Co₉NiIr₂ (space group P6̄2m) by r²SCAN => density of electronic states g(E) within roughly 0.4 eV on either side of the Fermi level 0.805 states/eV per atom, spin polarization near the Fermi level -54.02 %, highest zone-center phonon frequency of the computed cell 275.1 cm⁻¹, maximum atom-resolved spin moment 1.963 μB, mixing energy relative to Co₃Ni and Co₃Ir in the P6̄m2 structure -26.65 meV atom⁻¹
SnHfGe₂ (space group P3m1) by AM05 => density of electronic states g(E) within roughly 0.4 eV on either side of the Fermi level 0.266 states/eV per atom
TaNb₂Mo₂Rh (space group I4mm) by GGA-PBEsol => density of electronic states g(E) within roughly 0.4 eV on either side of the Fermi level 0.701 states/eV per atom, GH 75.35 GPa, Young's modulus (Voigt–Reuss–Hill average) 204.5 GPa, highest zone-center phonon frequency of the computed cell 258.3 cm⁻¹, mixing energy relative to Ta₃Mo₂Rh and Nb₃Mo₂Rh in the P4/mmm structure 0.598 meV atom⁻¹, isotropic Poisson ratio (VRH) 0.357
PdNiAs (space group P6̄2m) by TM => density of electronic states g(E) within roughly 0.4 eV on either side of the Fermi level 0.542 states/eV per atom
CaAg₂La (space group Immm) by GGA-PBEsol => density of electronic states g(E) within roughly 0.4 eV on either side of the Fermi level 0.715 states/eV per atom, highest zone-center phonon frequency of the computed cell 169.1 cm⁻¹
ZrAu (space group P4/nmm) by GGA-PBEsol => density of electronic states g(E) within roughly 0.4 eV on either side of the Fermi level 0.539 states/eV per atom
ZrTiPd (space group Cmcm) by r²SCAN => density of electronic states g(E) within roughly 0.4 eV on either side of the Fermi level 0.710 states/eV per atom, highest zone-center phonon frequency of the computed cell 268.3 cm⁻¹, mixing energy relative to Zr₂Pd and Ti₂Pd in the I4/mmm structure 39.29 meV atom⁻¹
Pt₃Si₂ (space group Cmcm) by LDA => density of electronic states g(E) within roughly 0.4 eV on either side of the Fermi level 0.330 states/eV per atom